Computed values

## tetragonal Ca2Ag4InAl3 (space group P-4m2)
r2SCAN results
formation energy: -0.2 eV/atom

## monoclinic C4H6NO5Rh (space group P21/c)
r²SCAN+rVV10 results
distance to the next valence band: 0.00 eV

## BaPtN (space group P42/mmc)
r2SCAN results
bulk modulus: 101 GPa

## monoclinic KMoO3F (space group P21/m)
r2SCAN results
distance to the next valence band: 0.00 eV

## tetragonal Hf2Si (space group I4/mcm)
r2SCAN results
mean Bader basin volume (Hf): 17.5 Å³
mean Bader basin volume (Si): 20.6 Å³

## cubic RbSrIrH6 (space group F-43m)
HSE06 results
calculated least direct gap: 4.48 eV
calculated band gap with spin-orbit coupling: 4.06 eV
calculated least direct gap with spin-orbit coupling: 4.17 eV

## trigonal KPbYBr6 (space group P-31c)
r²SCAN+rVV10 results
electron density of states mass: 8.4 m_e
effective density of conduction states at 300 K: 6.1e+20 per cm³
distance to the next conduction band: 0.00 eV
hole mass: 6.1 m_e
hole density of states mass: 11 m_e
effective density of valence states at 300 K: 8.9e+20 per cm³

## C5H6ClNO5 (space group P-1)
r²SCAN+rVV10 results
hole mass (at 3° from [011]): 1.4 m_e
hole mass (at 9° from the normal to the bc plane): 10 m_e

## monoclinic Cu2PuBr6 (space group P21/c)
r²SCAN+rVV10 results
electron effective mass: 11.00 m_e

## triclinic MoCl5 (space group P-1)
r²SCAN+U+rVV10 results
magnetisation: 0.078 T

## tetragonal Ir3InAl2 (space group P4/mmm), Ir-193 Mossbauer data
r2SCAN results
mean isomer shift against Ir metal: -0.72 mm/s

## trigonal MgZn4O5 (space group P3m1)
r2SCAN results
mean Bader charge (Mg): 1.73 e
mean Bader charge (Zn): 1.28 e
mean Bader charge (O): -1.37 e

## SrSc4Zn5 (space group P4/mmm)
r2SCAN results
colour CIELAB (L*): 76
colour CIELAB (a*): 0.00
colour CIELAB (b*): 1
colour CIELAB (C*): 1

## triclinic C8H9NO2S (space group P-1)
r²SCAN+rVV10 results
gap slope with pressure: -50.0 meV/GPa
calculated gap slope with log volume: 0.76 eV
calculated least direct gap slope with log volume: 0.82 eV
hydrostatic bulk modulus: 15.1 GPa

## hexagonal BaPd2Al (space group P63/mmc)
r2SCAN results
unscreened plasma energy of free electrons: 4.34 eV
least unscreened plasma energy over polarisations: 1.90 eV
lowest plasmon: 6.29 eV
plasmonic quality −ε1/ε2 at 633 nm: 0.47
sunlight absorbed by an opaque piece: 39 %
daylight through a 10 nm film: 47 %

## tetragonal Cs2CuCl7 (space group I4/mmm)
r²SCAN+rVV10 results
distance to the next valence band: 0.00 eV

## rhombohedral RbTl2VBr6 (space group R-3)
r²SCAN+U+rVV10 results
site moments (V): 1.85 μB

## C4H16B2N2 (space group P-1)
r²SCAN+rVV10 results
elastic constant (C45): 1.5 GPa
elastic constant (C46): 0.0 GPa
elastic constant (C56): -0.2 GPa

## Mg6Sb5 (space group R-3c)
r²SCAN+rVV10 results
electrons per atom (filled shells, Sb 5s): 1.8
band centre from the Fermi level (filled shells, Sb 5s): -8.68 eV
electrons per atom (filled shells, Sb 5p): 4.5
band centre from the Fermi level (filled shells, Sb 5p): -1.76 eV

## Li2AcReN4 (space group Pmn21)
r2SCAN results
field gradient Vzz (Re): 11.2 ×10²¹ V/m²
field gradient's asymmetry (Re): 0.67
quadrupole coupling size (Re): 524 MHz
highest NQR line (Re): 146 MHz

## ZnScCrS4 (space group Imma)
r2SCAN results
band centre from the valence band top (filled shells, S 3p): -2.57 eV

## rhombohedral Sr2IrZn (space group R3m)
r²SCAN+rVV10 results
mean Bader charge (Sr): 1.00 e
mean Bader charge (Ir): -1.84 e
mean Bader charge (Zn): -0.16 e

## hexagonal BaRh6SiSb3 (space group P-6m2)
r2SCAN results
volume: 18 Å³/atom

## monoclinic Sr2TbPaS6 (space group P21/c)
r²SCAN+rVV10 shifted to the HSE06 gap results
refractive index at 589 nm (at 10° from a): 2.50
refractive index at 589 nm (at 44° from c): 2.52
refractive index at 589 nm (along b): 2.53